the gas-phase dissociative ionization e⁻ + LaEtCl2 → LaCl2 + C2H5⁺ + 2 e⁻ by r2SCAN-D4//ωB97X-D3(BJ) (remark: not checked against measurements) -> thermodynamic energy threshold E_thr at 0 K 10.79 eV
Ru(CO)3(OH2)⁺ + CO + 2e⁻ channel in electron ionization of gas-phase Ru(CO)4(OH2) by B2GP-PLYP-D3(BJ)//ωB97X-D3(BJ) (remark: not checked against measurements) -> thermodynamic energy threshold E_thr at 0 K 8.30 eV
gas-phase dissociative electron attachment e⁻ + PhSH → C6H5S (SMILES [S]c1ccccc1) + H⁻, parent molecule: benzenethiol by ωB97M-V//ωB97X-D3(BJ) (remark: not checked against measurements) -> thermodynamic energy threshold E_thr at 0 K 2.62 eV
dissociative electron attachment to gas-phase IrF(CO)2 yielding F⁻ and Ir(CO)2 by PBE0-D3(BJ)//ωB97X-D3(BJ) (remark: not checked against measurements) -> thermodynamic energy threshold E_thr at 0 K 1.46 eV
gas-phase DEA reaction WCl2Br2 + e⁻ → WClBr2⁻ + Cl by r2SCAN-D4//ωB97X-D3(BJ) (remark: not checked against measurements) -> thermodynamic energy threshold E_thr at 0 K 2.17 eV
gas-phase ion-pair formation e⁻ + SiMe3(OH) → SiMe3⁺ + OH⁻ + e⁻ by PBE0-D3(BJ)//ωB97X-D3(BJ) (remark: not checked against measurements) -> thermodynamic energy threshold E_thr at 0 K 10.01 eV
gas-phase dissociative electron attachment e⁻ + Ti(OMe)4(OH2) → Ti(OMe)3(OH2)⁻ (as loosely held pieces) + OCH3 by PBE0-D3(BJ)//ωB97X-D3(BJ) (remark: not checked against measurements; a ground state's spin is unsure) -> thermodynamic energy threshold E_thr at 0 K 3.75 eV
gas-phase ion-pair formation e⁻ + TaCl4(NHMe) → TaCl4⁻ + NHMe⁺ (rearranged) + e⁻ by PBE0-D3(BJ)//ωB97X-D3(BJ) (remark: not checked against measurements; a ground state's spin is unsure) -> thermodynamic energy threshold E_thr at 0 K 7.67 eV
gas-phase dissociative electron attachment e⁻ + Si(NH2)(NMe2)3 → Si(NMe2)3 + NH2⁻ by PBE0-D3(BJ)//ωB97X-D3(BJ) (remark: not checked against measurements) -> thermodynamic energy threshold E_thr at 0 K 3.99 eV
the gas-phase dissociative electron attachment e⁻ + InH2Ph → InHPh⁻ + H by PBE0-D3(BJ)//ωB97X-D3(BJ) (remark: not checked against measurements) -> thermodynamic energy threshold E_thr at 0 K 1.41 eV
dissociative (e,2e) reaction of gas-phase OsOCl3 leading to neutral OsOCl2 and the Cl⁺ ion by r2SCAN-D4//ωB97X-D3(BJ) (remark: not checked against measurements) -> thermodynamic energy threshold E_thr at 0 K 15.91 eV
gas-phase ion-pair formation e⁻ + GaMe2(AsH3) → GaMe2⁻ + AsH3⁺ + e⁻ by ωB97M-V//ωB97X-D3(BJ) (remark: not checked against measurements) -> thermodynamic energy threshold E_thr at 0 K 8.89 eV
gas-phase dissociative ionization e⁻ + S(OH)(OiPr) → S(OH) + OiPr⁺ (rearranged) + 2 e⁻ by CCSD(T)//ωB97X-D3(BJ) (remark: not checked against measurements) -> thermodynamic energy threshold E_thr at 0 K 8.52 eV
H2O⁺ + AlH2 + 2e⁻ fragmentation channel of gas-phase AlH2(OH2) under electron impact by r2SCAN-D4//ωB97X-D3(BJ) (remark: not checked against measurements) -> thermodynamic energy threshold E_thr at 0 K 13.02 eV
the gas-phase dissociative ionization e⁻ + RuH2(CO) → RuH(CO) + H⁺ + 2 e⁻ by ωB97M-V//ωB97X-D3(BJ) (remark: not checked against measurements) -> thermodynamic energy threshold E_thr at 0 K 16.30 eV
gas-phase dissociative electron attachment e⁻ + hfac → CF3C(O)CHCO⁻ + CF3, parent molecule: the neutral radical of the hexafluoroacetylacetonato ligand by B2GP-PLYP-D3(BJ)//ωB97X-D3(BJ) (remark: not checked against measurements) -> thermodynamic energy threshold E_thr at 0 K -0.48 eV